Simulation summary

With N12, we obtain for Al-site Ge (GeAl) (site 2 of 2) in Al3InN6Sc2 (P-3m1) (1 in 12) a substitution energy of 3.27 eV.
Calculations on La-site Ba (BaLa) in IrLa (P6_3/mmc) (1 in 16) with BEEF-vdW (remark: doubtful: it includes the strain energy of another functional's geometry) yield a substitution energy of 1.61 eV.
With r²SCAN, we obtain for N-site F (FN) in NWZr (P4/nmm) (1 in 8) a substitution energy of 0.62 eV.
With r²SCAN, we obtain for Pt-site Co (CoPt) in IrMgPtTi (I-4m2) (1 in 8) a substitution energy of 1.67 eV.
Calculations on Fe-site Ga (GaFe) in FeNZr3 (Cmcm) (1 in 6) with GGA-PBEsol yield a substitution energy of -0.90 eV.
With GGA-PBEsol, we obtain for Si-site Nb (NbSi) (site 1 of 2) in silicon dioxide (C2/c) (1 in 18) a substitution energy of 2.81 eV.
With r²SCAN, we obtain for Pd-site Li (LiPd) in MgPd2Pt (P4/mmm) (1 in 16) a substitution energy of -0.46 eV.
With DFT-LDA, we obtain for La substituting for Ba in K2BaBiH (P2/m) (1 in 6) (remark: doubtful: it includes the strain energy of another functional's geometry) a substitution energy of 0.73 eV.
With r²SCAN, we obtain for Re substituting for Sn in Au5Sn (R32) (1 in 4) (remark: doubtful) a substitution energy of 2.92 eV.
Calculations on Rh-site Ir (IrRh) (site 1 of 2) in Al4CoRh2 (P4/mmm) (1 in 8) with MACE-MPA-0 (machine-learned potential) yield a substitution energy of 0.03 eV.
With r2SCAN+rVV10, we obtain for Zr-site Sn (SnZr) (site 1 of 3) in SSe5Zr3 (P3m1) (1 in 12) a substitution energy of 4.09 eV.
With HSE, we obtain for Ge-site Bi (BiGe) in Ge2NiPtTi2 (P-4m2) (1 in 8) (remark: doubtful: it includes the strain energy of another functional's geometry) a substitution energy of 1.71 eV.
With PET-OMat-S (machine-learned potential), we obtain for Al substituting for Zn (site 2 of 2) in MgBe2Zn2S5 (R3m) (1 in 6) a substitution energy of 0.33 eV.
Calculations on Mo-site Co (CoMo) in A15 trimolybdenum silicide (1 in 24) with PET-OMat-S (machine-learned potential) yield a substitution energy of 0.99 eV.
With PET-OMat-S (machine-learned potential), we obtain for Sn-site In (InSn) in ordered Sn0.125Ge0.625Si0.25 (Pmm2) (1 in 4) a substitution energy of 0.43 eV.
With PET-OMat-S (machine-learned potential), we obtain for Mn-site Cr (CrMn) in CsLiMnTe2 (I-4m2) (1 in 5) (remark: not the ground state) a substitution energy of 0.75 eV.